Calculated properties

* IrSi (010)/AlN (0001)A: r2SCAN+rVV10 (remark: this method failed a lab check: work of separation) work of separation W_sep 3.14 J m⁻²